DFT results

Task: estimate the r²SCAN with semicore states result for an O atom (bonded to 3 In and 1 Zn at 1.97 to 2.39 Å) in amorphous oxide of In and Zn in the atomic ratio 5:1 (quenched sample no. 3, free of defects) (remark: such values missed their lab check; a learned potential made the glass).
Answer: quadrupole coupling C_Q of ¹⁷O -2.30 MHz

Task: estimate the HSE06 on r²SCAN geometries result for an O atom (bonded to 3 In and 1 Zn; 3.51 Å from the defect) at interstitial H (charge -1; as a hydroxyl; nearest metals In at 2.4 Å, In at 2.5 Å, Zn at 2.6 Å, In at 2.7 Å and In at 2.8 Å) in amorphous oxide of In and Zn in the atomic ratio 2:1 (remark: such values missed their lab check; a learned potential made the glass; it may ionize in a larger cell; metals trap two of the electrons, and in HSE06 such forms are almost never as stable as charge +1; includes a lasting rearrangement of the glass).
Answer: quadrupole coupling C_Q of ¹⁷O 1.45 MHz

Task: estimate the LAK on r²SCAN geometries result for an O atom (bonded to 3 Ga at 1.95 to 2.00 Å) in amorphous oxide of In and Ga in the atomic ratio 1:5 (quenched sample no. 4, free of defects) (remark: such values missed their lab check; a learned potential made the glass).
Answer: quadrupole coupling C_Q of ¹⁷O 3.73 MHz

Task: estimate the DFT (r2SCAN) result for an O atom (bonded to 4 Zn; 3.27 Å from the defect) at interstitial H (charge -1; as a hydroxyl; nearest metals Zn at 2.4 Å, Zn at 2.5 Å, Zn at 2.7 Å, Zn at 2.8 Å and In at 2.8 Å) in amorphous In-Zn oxide (In:Zn = 1:5) (remark: such values missed their lab check; a learned potential made the glass; it may ionize in a larger cell; metals trap two of the electrons, and in HSE06 such forms are almost never as stable as charge +1; includes a lasting rearrangement of the glass).
Answer: quadrupole coupling C_Q of ¹⁷O 2.56 MHz and field-gradient asymmetry η 0.80

Task: estimate the HSE06 on r²SCAN geometries result for an O atom (bonded to 2 In and 2 Zn; 3.37 Å from the defect) at interstitial H (charge +1; as a hydroxyl; nearest metals Zn at 2.5 Å, In at 2.6 Å, Zn at 2.7 Å, Ga at 2.9 Å and Zn at 2.9 Å) in a-In–Ga–Zn–O with cation ratio In:Ga:Zn = 2:1:1 (remark: such values missed their lab check; a learned potential made the glass; includes a lasting rearrangement of the glass).
Answer: quadrupole coupling C_Q of ¹⁷O -2.12 MHz

Q: What does LAK on r²SCAN geometries give for an O atom (bonded to 2 In and 1 Ga; 3.55 Å from the defect) at an O vacancy (charge +2; the missing O was bonded to 1 In and 3 Ga; nearest metals Ga at 2.2 Å, Ga at 2.3 Å, Ga at 2.3 Å, In at 2.7 Å and Ga at 3.0 Å) in amorphous oxide of In and Ga in the atomic ratio 1:1 (remark: such values missed their lab check; a learned potential made the glass)?
A: The quadrupole coupling C_Q of ¹⁷O is 5.01 MHz.

Q: What does HSE06 on r²SCAN geometries give for an O atom (bonded to 3 In and 1 Zn; 3.77 Å from the defect) at an O vacancy holding one H (charge -1; as H on metal; the missing O was bonded to 2 In and 2 Zn; nearest metals Zn at 1.8 Å, Zn at 1.9 Å, In at 2.4 Å, In at 3.1 Å and Zn at 3.5 Å) in amorphous In-Ga-Zn oxide (In:Ga:Zn = 2:1:3) (remark: such values missed their lab check; a learned potential made the glass; the structure isn't a minimum in HSE06; it may ionize in a larger cell; metals trap two of the electrons, and in HSE06 such forms are almost never as stable as charge +1)?
A: The quadrupole coupling C_Q of ¹⁷O is 2.77 MHz.

Task: estimate the LAK on r²SCAN geometries result for an O atom (bonded to 4 Zn; 3.21 Å from the defect) at an O vacancy holding one H (charge -1; as H on metal; the missing O was bonded to 2 Ga and 1 Zn; nearest metals Ga at 1.6 Å, Zn at 2.0 Å, Ga at 2.9 Å, Zn at 3.0 Å and Zn at 3.3 Å) in amorphous oxide of Ga and Zn in the atomic ratio 1:5 (remark: such values missed their lab check; a learned potential made the glass; metals trap two of the electrons, and in HSE06 such forms are almost never as stable as charge +1).
Answer: quadrupole coupling C_Q of ¹⁷O -2.23 MHz